Simulation summary

the aqueous cleavage of the Ga-N bond of Ga(OH)2(H2O)-NHGa(OH)2(H2O) (a cluster model of GaN) by water, 3 further explicit waters, in pure water, hydrolysis by PBE0-D3(BJ)/SMD//B3LYP-D4 (remark: this method missed its lab check; the change with temperature is unreliable; the metal has fewer neighbors than in many solids, so may react far more easily than its film; the metal may hold too few waters; ωB97M-V's barriers on metals are below measured ones; forms with a further bridge, which can be much lower, were left out) -> log10(k_Eyring/s⁻¹) per bond at 80 °C in pure water 2.9, log10(k_Eyring/s⁻¹) per bond at 160 °C in pure water 4.1
aqueous cleavage of the Si-O bond of Si(OH)3-OSiH3 (a cluster model of SiO2) by water (helped by NH4⁺), plus 3 explicit H2O, etchant conc. 1 M, proceeding associatively by r²SCAN-D4/SMD//B3LYP-D4 (remark: this method missed its lab check; the change with temperature is unreliable) -> log10 of the Eyring rate constant per bond (s⁻¹) at 80 °C and 1 M etchant -0.3
aqueous cleavage of the Si-O bond of Si(CH=CH2)(OH)2-OSiH3 (a cluster model of a low-k film or a silane's monolayer) by acid hydrolysis with H3O⁺, plus 3 explicit H2O, etchant conc. 1 M, proceeding associatively by ωB97M-V/C-PCM//B3LYP-D4 (remark: this method missed its lab check; the change with temperature is unreliable; a structure keeps a stray imaginary mode; probably too high, as the hydronium must stay beside the bond) -> log10 of the Eyring rate constant per bond (s⁻¹) at 80 °C and 1 M etchant -1.8, log10 of the Eyring rate constant per bond (s⁻¹) at 160 °C and 1 M etchant -0.9
aqueous cleavage of the Ge-Si bond of Ge(OSiH3)3-SiH3 (a cluster model of SiGe under its native oxide) by HF, adduct-free direct pathway, 1 M etchant, 3 added explicit waters by LC-ωPBE-D3(BJ)/SMD//B3LYP-D4 (remark: this method missed its lab check; the change with temperature is unreliable; ωB97M-V's barriers for Ge and SiGe are far above those from measured etch rates) -> log10 of the Eyring rate constant per bond (s⁻¹) at 80 °C and 1 M etchant -18.1
Si–H bond cleavage by water, assisted by aqueous HF, in SiH(SiH₃)₂-H (a cluster model of Si), plus 3 explicit H2O, etchant conc. 1 M, proceeding associatively by LC-ωPBE-D3(BJ)/SMD//B3LYP-D4 (remark: this method missed its lab check; the change with temperature is unreliable) -> log10 of the Eyring rate constant per bond (s⁻¹) at 80 °C and 1 M etchant -8.1
the aqueous cleavage of the Si-Ge bond of Si(OH)3-GeH3 (a cluster model of SiGe) by F⁻, 3 further explicit waters, etchant at 1 mol/L, associative path by ωB97M-V/C-PCM//B3LYP-D4 (remark: this method missed its lab check; the change with temperature is unreliable; ωB97M-V's barriers for Ge and SiGe are far above those from measured etch rates) -> log10 of the Eyring rate constant per bond (s⁻¹) at 80 °C and 1 M etchant 6.5
aqueous Ti-O scission with HBr as the etching species (Ti(OH)₃-OTi(OH)₃ cluster for TiO₂), microsolvated by 3 additional H2O, c(preassociated etchant) = 1 mol/L, entering ligand first adds to the metal center by PBE0-D3(BJ)/SMD//B3LYP-D4 (remark: this method missed its lab check; the change with temperature is unreliable; the metal has fewer neighbors than in many solids, so may react far more easily than its film; the metal may hold too few waters; ωB97M-V's barriers on metals are below measured ones; forms with a further bridge, which can be much lower, were left out) -> log₁₀(k_TST/s⁻¹) per bond (80 °C, [preassociated etchant] = 1 M) 4.3
HF₂⁻-induced Si–C bond scission in SiF₃–CH₃ (low-k OSG cluster model) in aqueous solution, plus 3 explicit H2O, etchant conc. 1 M, proceeding associatively by r²SCAN-D4/SMD//B3LYP-D4 (remark: this method missed its lab check; the change with temperature is unreliable) -> log10 of the Eyring rate constant per bond (s⁻¹) at 80 °C and 1 M etchant -2.4
HCl-mediated Ge–O bond cleavage of Ge(OH)₃-OH in water, microsolvated by 3 additional H2O, c(preassociated etchant) = 1 mol/L, associative path by r²SCAN-D4/SMD//B3LYP-D4 (remark: this method missed its lab check; the change with temperature is unreliable) -> log₁₀(k_TST/s⁻¹) per bond (80 °C, [preassociated etchant] = 1 M) 7.9
aqueous cleavage of the Si-N bond of Si(OH)3-NH2 (a cluster model of silicon nitride) by NH2OH (by its O), plus 3 explicit H2O, etchant conc. 1 M, proceeding associatively by DLPNO-CCSD(T)/CBS//B3LYP-D4 plus ωB97M-V/SMD solvation (remark: this method missed its lab check; the change with temperature is unreliable; ωB97M-V's Si-N barriers are far below those from measured etch rates) -> log10 of the Eyring rate constant per bond (s⁻¹) at 80 °C and 1 M etchant 2.9
the aqueous cleavage of the Mo-O bond of MoO2(OH)-OMoO2OH (a cluster model of MoO3) by HF2⁻ with NH4⁺, 3 further explicit waters, etchant at 1 mol/L, its parts already together, a path on which the metal first binds the new group by r²SCAN-D4/SMD//B3LYP-D4 (remark: this method missed its lab check; the change with temperature is unreliable; the metal has fewer neighbors than in many solids, so may react far more easily than its film; the metal may hold too few waters; ωB97M-V's barriers on metals are below measured ones; forms with a further bridge, which can be much lower, were left out) -> log₁₀(k_TST/s⁻¹) per bond (80 °C, [preassociated etchant] = 1 M) 9.9
Si–O bond-breaking reaction of the SiO₂ model cluster Si(OH)₂F-OSiH₃ with AcOH in water, plus 3 explicit H2O, etchant conc. 1 M, proceeding associatively by PBE0-D3(BJ)/SMD//B3LYP-D4 (remark: this method missed its lab check; the change with temperature is unreliable) -> log10 of the Eyring rate constant per bond (s⁻¹) at 80 °C and 1 M etchant -0.6
reaction Ge(GeH₃)₃-GeH₃ + H2O (Ge-Ge cleavage, aqueous, Ge cluster model), 3 additional explicit water molecules, pure water, direct pathway without an adduct by ωB97M-V/C-PCM//B3LYP-D4 (remark: this method missed its lab check; the change with temperature is unreliable; rough, as its top isn't a saddle; ωB97M-V's barriers for Ge and SiGe are far above those from measured etch rates) -> log10(k_Eyring/s⁻¹) per bond at 80 °C in pure water -20.5, log10(k_Eyring/s⁻¹) per bond at 160 °C in pure water -15.6
Si-Si bond cleavage in Si(OH)₃-SiH₃ (a cluster model of silicon) by OH⁻ in aqueous solution, plus 3 explicit H2O, etchant conc. 1 M, proceeding associatively by DLPNO-CCSD(T)/CBS//B3LYP-D4 plus ωB97M-V/SMD solvation (remark: this method missed its lab check; the change with temperature is unreliable) -> log10 of the Eyring rate constant per bond (s⁻¹) at 80 °C and 1 M etchant 5.1
aqueous Si-N scission with HF as the etching species (Si(NH₂)₃-N(CH₃)₂ cluster for SiCN), plus 3 explicit H2O, etchant conc. 1 M, proceeding associatively by ωB97M-V/C-PCM//B3LYP-D4 (remark: this method missed its lab check; the change with temperature is unreliable; ωB97M-V's Si-N barriers are far below those from measured etch rates) -> log10 of the Eyring rate constant per bond (s⁻¹) at 80 °C and 1 M etchant 9.4
the aqueous cleavage of the Si-Cl bond of SiH2(SiH3)-Cl (a cluster model of silicon after a halogen's etch) by acid hydrolysis with H3O⁺, 3 further explicit waters, etchant at 1 mol/L, associative path by DLPNO-CCSD(T)/CBS//B3LYP-D4 plus ωB97M-V/SMD solvation (remark: this method missed its lab check; the change with temperature is unreliable; probably too high, as the hydronium must stay beside the bond) -> log10 of the Eyring rate constant per bond (s⁻¹) at 80 °C and 1 M etchant -0.3, log10 of the Eyring rate constant per bond (s⁻¹) at 160 °C and 1 M etchant 0.3